At the r2SCAN+rVV10 level, wurtzite GaN with Sc on 50% of the cation sites ((0001) film at +1% biaxial strain, one quasi-random Ga24Sc24N48 cell, uniform polarization reversal through the layered hexagonal structure) shows a volume per cation site (at the transition state) of 23.49 Å³, a c/a ratio (at the transition state) of 1.360 and a calculated band gap (at the transition state) of 1.73 eV.
At the r2SCAN+rVV10 level, polar orthorhombic (Pca21) HfO2 with Ca on 6.25% of the cation sites and compensating vacancies on 3.12% of the O sites ((111) epitaxial film, +2% biaxial strain, alloy modeled by one Hf30Ca2O62 SQS) shows a volume per cation site of 34.17 Å³, a mean polar displacement of the anions from their fluorite sites of 0.244 Å and a mean in-plane stress (positive if tensile) of 6.2 GPa.
According to r2SCAN+rVV10, polar orthorhombic (Pca21) ZrO2 with Si on 3.12% of the cation sites and uncompensated vacancies on 3.12% of the O sites (stress-free, one quasi-random Zr31SiO62 cell, uniform polarization reversal with oxygen crossing the cation planes, through Pbcm) has a volume per cation site (at the transition state) of 32.54 Å³ and a calculated band gap (at the transition state) of 1.30 eV.
According to r2SCAN+rVV10, tetragonal (P42/nmc) ZrO2 co-doped with Al on 3.12% and Gd on 3.12% of the cation sites, with compensating vacancies on 1.56% of the O sites (no applied stress, one SQS realization with cell contents Zr30AlGdO63) has a volume per cation site of 33.60 Å³.
According to r2SCAN+rVV10, wurtzite Ga0.75Sc0.25N with Al on 25% of the cation sites (stress-free, one quasi-random Ga24Sc12Al12N48 cell, uniform polarization reversal through the layered hexagonal structure) has a volume per cation site (at the transition state) of 22.41 Å³, a c/a ratio (at the transition state) of 1.306 and a calculated band gap (at the transition state) of 2.39 eV.
According to r2SCAN+rVV10, zinc blende Al0.75Sc0.25N doped with 12.5% In on the cation sites (no applied stress, one SQS realization with cell contents Al30Sc12In6N48) has a volume per cation site of 23.75 Å³.
At the r2SCAN+rVV10 level, wurtzite GaN with Sc on 33.3% of the cation sites ((0001) film at -1% biaxial strain, one quasi-random Ga32Sc16N48 cell) shows a volume per cation site of 24.23 Å³, a c/a ratio of 1.606, a mean internal parameter u of 0.3818 and a mean in-plane stress (positive if tensile) of -3.1 GPa.
At the r2SCAN+rVV10 level, Zr-doped polar orthorhombic HfO2 (Pca2₁) with Zr on 50% of cation sites (at zero stress, one Hf16Zr16O64 SQS realization, spatially uniform switching, roles of polar and spacer layers exchanged) (remark: another path to the same state is lower) shows a volume per cation site (at the transition state) of 35.77 Å³ and a calculated band gap (at the transition state) of 5.22 eV.
At the r2SCAN+rVV10 level, Ce-doped polar orthorhombic Hf0.5Zr0.5O2 (Pca2₁) with Ce on 6.25% of cation sites (+1% biaxial strain relative to the polar phase's (001) plane, lowest-energy orientation for this phase, one Hf15Zr15Ce2O64 SQS cell) shows a volume per cation site of 34.32 Å³ and a mean in-plane stress (positive if tensile) of 2.8 GPa.
At the r2SCAN+rVV10 level, wurtzite Ga0.75Sc0.25N with In on 8.33% of the cation sites (stress-free, one quasi-random Ga32Sc12In4N48 cell) shows a volume per cation site of 24.63 Å³, a c/a ratio of 1.590 and a mean internal parameter u of 0.3835.
At the r2SCAN+rVV10 level, polar orthorhombic (Pca21) ZrO2 with In on 6.25% of the cation sites and compensating vacancies on 1.56% of the O sites (fully relaxed, one Zr30In2O63 SQS, uniform switching through the tetragonal P4_2/nmc structure) shows a volume per cation site (at the transition state) of 34.03 Å³ and a calculated band gap (at the transition state) of 3.91 eV.
At the r2SCAN+rVV10 level, antipolar orthorhombic (Pbca) HfO2 with Lu on 6.25% of the cation sites and Ta on 6.25% of the cation sites (stress-free, one quasi-random Hf28Lu2Ta2O64 cell) shows a volume per cation site of 32.94 Å³.
According to r2SCAN+rVV10, tetragonal (P42/nmc) ZrO2 with Y on 12.5% of the cation sites and compensating vacancies on 3.12% of the O sites (clamped to the polar phase's (111) plane at 0% biaxial strain, in its own lowest orientation, one quasi-random Zr28Y4O62 cell) (remark: the tetragonal cell is distorted, and is tetragonal only on average) has a volume per cation site of 34.16 Å³ and a mean in-plane stress (positive if tensile) of 1.8 GPa.
According to r2SCAN+rVV10, La-doped wurtzite GaN with La on 16.7% of cation sites ((0001) film with εxx = εyy = +1% in the film plane, one Ga40La8N48 SQS supercell, all dipoles reversed together via the layered hexagonal structure) has a volume per cation site (at the transition state) of 25.84 Å³, a c/a ratio (at the transition state) of 1.593 and a calculated band gap (at the transition state) of 1.39 eV.
At the r2SCAN+rVV10 level, polar orthorhombic (Pca21) HfO2 with Mg on 3.12% of the cation sites and compensating vacancies on 1.56% of the O sites ((001) thin film, in-plane biaxial strain -1%, one Hf31MgO63 quasirandom supercell, homogeneous ferroelectric switching with the path passing through the tetragonal polymorph) shows a volume per cation site (at the transition state) of 32.59 Å³ and a calculated band gap (at the transition state) of 4.76 eV.
According to r2SCAN+rVV10, O-deficient, N-doped tetragonal ZrO2 (P42/nmc) with 3.12% N on anion sites and 1.56% compensating vacancies on O sites (Zr32O61N2 supercell in its lowest-energy orientation, clamped to the 0% biaxially strained (111) plane of the polar phase) has a volume per cation site of 33.64 Å³ and a mean in-plane stress (positive if tensile) of 0.8 GPa.
At the r2SCAN+rVV10 level, layered hexagonal (held flat) GaN with Mg on 8.33% of the cation sites and Ti on 8.33% of the cation sites (stress-free, one quasi-random Ga40Mg4Ti4N48 cell) shows a volume per cation site of 22.22 Å³ and a c/a ratio of 1.379.
At the r2SCAN+rVV10 level, non-polar orthorhombic (Pbcn) HfO2 with La on 6.25% of the cation sites and compensating vacancies on 1.56% of the O sites, with the dopants filling adjacent cation planes in turn, normal to the polar phase's c axis (Hf30La2O63 supercell, zero stress) shows a volume per cation site of 36.65 Å³.
According to r2SCAN+rVV10, wurtzite AlN with Mg on 25% of the cation sites and Sn on 25% of the cation sites (stress-free, one quasi-random Al24Mg12Sn12N48 cell) has a volume per cation site of 24.01 Å³, a c/a ratio of 1.597 and a mean internal parameter u of 0.3822.
According to r2SCAN+rVV10, wurtzite AlN with Sc on 25% of the cation sites ((0001) film at +2% biaxial strain, one quasi-random Al36Sc12N48 cell, uniform polarization reversal through the layered hexagonal structure) has a volume per cation site (at the transition state) of 20.43 Å³, a c/a ratio (at the transition state) of 1.332 and a calculated band gap (at the transition state) of 2.04 eV.
At the r2SCAN+rVV10 level, antipolar orthorhombic (Pbca) Hf0.5Zr0.5O2 doped with 6.25 cat.% Y, charge-compensated by oxygen vacancies on 1.56% of the O sites (-1% biaxial strain relative to the polar phase's (111) plane, lowest-energy orientation for this phase, one Hf15Zr15Y2O63 SQS cell) shows a volume per cation site of 33.29 Å³ and a mean in-plane stress (positive if tensile) of -3.6 GPa.
According to r2SCAN+rVV10, polar orthorhombic (Pca21) ZrO2 with Ni on 3.12% of the cation sites and compensating vacancies on 1.56% of the O sites (no applied stress, one quasirandom Zr31NiO63 supercell, single-domain homogeneous reversal, Pbcm-mediated, O crossing from one side of the cation planes to the other) has a volume per cation site (at the transition state) of 33.13 Å³ and a calculated band gap (at the transition state) of 2.43 eV.
According to r2SCAN+rVV10, polar orthorhombic (Pca21) Hf0.5Zr0.5O2 with Gd on 12.5% of the cation sites and compensating vacancies on 3.12% of the O sites ((001) film at +2% biaxial strain, one quasi-random Hf14Zr14Gd4O62 cell) has a volume per cation site of 35.37 Å³, a mean polar displacement of the anions from their fluorite sites of 0.231 Å and a mean in-plane stress (positive if tensile) of 7.4 GPa.
At the r2SCAN+rVV10 level, layered hexagonal AlN doped with 41.7 cat% Sc, held flat (+2% biaxial strain relative to the wurtzite phase's (0001) plane, one Al28Sc20N48 SQS cell) shows a volume per cation site of 21.72 Å³, a c/a ratio of 1.306 and a mean in-plane stress (positive if tensile) of -11.8 GPa.
According to r2SCAN+rVV10, tetragonal ZrO2 (P42/nmc) (in-plane lattice fixed to the polar phase's (111) plane at +3% biaxial strain, most stable orientation of this phase) (remark: the tetragonal cell is distorted, and is tetragonal only on average; the atoms moved further after the cell was relaxed, which leaves some stress) has a volume per cation site of 34.64 Å³ and a mean in-plane stress (positive if tensile) of 2.8 GPa.
According to r2SCAN+rVV10, polar orthorhombic (Pca21) ZrO2 with Gd on 6.25% of the cation sites and compensating vacancies on 1.56% of the O sites (+1% biaxial strain relative to the polar phase's (111) plane, lowest-energy orientation for this phase, one Zr30Gd2O63 SQS cell) has a volume per cation site of 34.82 Å³ and a mean in-plane stress (positive if tensile) of 3.7 GPa.
At the r2SCAN+rVV10 level, antipolar orthorhombic (Pbca) ZrO2 with Y on 6.25% of the cation sites and compensating vacancies on 1.56% of the O sites, with the dopants filling adjacent cation planes in turn, normal to the polar phase's c axis (stress-free, Zr30Y2O63 cell) shows a volume per cation site of 33.99 Å³.
According to r2SCAN+rVV10, polar orthorhombic (Pca21) ZrO2 with Ca on 3.12% of the cation sites and compensating vacancies on 1.56% of the O sites ((001) epitaxial film, 0% biaxial strain, alloy modeled by one Zr31CaO63 SQS) has a volume per cation site of 34.07 Å³, a mean polar displacement of the anions from their fluorite sites of 0.275 Å and a mean in-plane stress (positive if tensile) of 0.0 GPa.
According to r2SCAN+rVV10, layered hexagonal (held flat) AlN with Ga on 8.33% of the cation sites (stress-free, one quasi-random Al44Ga4N48 cell) has a volume per cation site of 19.59 Å³ and a c/a ratio of 1.269.
At the r2SCAN+rVV10 level, Sn-doped polar orthorhombic ZrO2 (Pca2₁) with Sn on 12.5% of cation sites (at zero stress, one Zr28Sn4O64 SQS realization, spatially uniform switching, roles of polar and spacer layers exchanged) (remark: another path to the same state is lower) shows a volume per cation site (at the transition state) of 36.09 Å³ and a calculated band gap (at the transition state) of 4.62 eV.
At the r2SCAN+rVV10 level, Gd-doped wurtzite AlN with Gd on 8.33% of cation sites ((0001) epitaxial film, 0% biaxial strain, alloy modeled by one Al44Gd4N48 SQS) shows a volume per cation site of 21.89 Å³, a c/a ratio of 1.589, a mean internal parameter u of 0.3839 and a mean in-plane stress (positive if tensile) of 0.0 GPa.
According to r2SCAN+rVV10, antipolar orthorhombic (Pbca) HfO2 with Ca on 3.12% of the cation sites and compensating vacancies on 1.56% of the O sites (clamped to the polar phase's (111) plane at +1% biaxial strain, in its own lowest orientation, one quasi-random Hf31CaO63 cell) has a volume per cation site of 33.60 Å³ and a mean in-plane stress (positive if tensile) of 4.9 GPa.